We ran DFT-HSE06 on trigonal C2 Zr3 (space group P-3m1, No. 164) (ε_biax = -0.75% in the (11-20) plane) (remark: without LO-TO splitting) and found that its highest zone-center phonon frequency is 586 cm-1.
We ran r²SCAN+rVV10 on monoclinic Cl2 Ga1 I3 Na4 (space group Cm, No. 8) and found that its volume is 29 Å³/atom.
When rhombohedral HgSiF6 (mercuric fluorosilicate) (space group R-3, No. 148) (fixed HgGeF6 cell) is calculated with DFT-PBEsol, the lowest optical phonon at the zone centre (negative if imaginary) is 84.95 cm⁻¹.
When Hf2GaN (space group R3m) (at 10 GPa) is calculated with DFT-r2SCAN, the phonon-limited resistivity at 300 K is 20 μΩ cm.
We ran MACE-MPA-0 (machine-learned potential) on orthorhombic B4 Co1 Ni5 Sc2 (space group Cmmm, No. 65) and found that its shear modulus (Hill average) is 120.3 GPa, its Young's modulus (Hill average) is 300.7 GPa, its highest zone-centre vibration of the computed cell is 686.9 cm⁻¹, its Poisson's ratio (Hill average) is 0.250, its longitudinal speed of sound in a polycrystal is 7.481 km/s and its transverse speed of sound in a polycrystal is 4.319 km/s.
When orthorhombic Ru1 Ti3 (space group Immm, No. 71) is calculated with MACE-MPA-0 (machine-learned potential), the volume is 16 Å³/atom.
When monoclinic F1 Mg1 O4 Ru1 (space group C2/m, No. 12) is calculated with DFT-PBEsol, the density of states within about 0.4 eV of the Fermi level is 0.501 states/eV per atom, the spin polarisation near the Fermi level is 38.94 % and the largest spin moment on one atom is 0.401 μB.
When Mg4RhNi (space group I422) is calculated with HISS, the calculated band gap is 0.0 eV.